DFT results

- Pd6Cu2Ge (C2/m), (100) surface, 8.0 Å film: optB86b-vdW (remark: doubtful) density of states within about 0.2 eV of the Fermi level 0.669 states/eV per atom
- Cu2HgSnS2Te2 (Fmm2), silver-on-mercury substitution, 1 out of 4: hybrid DFT (HSE06) substitution energy 0.34 eV
- Tl4NiPtBr8 (thallium nickel platinum bromide) (I4/mmm): hybrid DFT (HSE06) energy of formation -0.83 eV per atom
- CrPS3Te, zinc-on-chromium substitution in a sheet, 1 out of 6: DFT (PBEsol) lattice constant a 7.640 Å, lattice constant b 11.63 Å, height between the outermost atoms 3.712 Å, mean distance from the doped site to its 8 nearest neighbours 2.888 Å, change in area per atom 1.612 %
- intermetallic Ru3Ni (P-6m2): EV93 density of states within about 0.2 eV of the Fermi level 0.987 states/eV per atom, mean Fermi velocity 3.963 10⁵ m/s
- Co4Pd3 (P3m1): BEEF-vdW density of states within about 0.4 eV of the Fermi level 1.077 states/eV per atom, spin polarisation near the Fermi level -70.03 %, largest spin moment on one atom 1.964 μB
- intermetallic Ba3Mg4La (P4/mmm), (110) face, film thickness 11.7 Å: HSEsol density of states within about 0.2 eV of the Fermi level 0.972 states/eV per atom
- Si4SeS3 (C2): DFT (LDA) (remark: doubtful: it relaxed to a cell whose proportions differ from the given one's by over 8%) energy of mixing from SiS and SiSe in the C2/m structure 1.492 meV/atom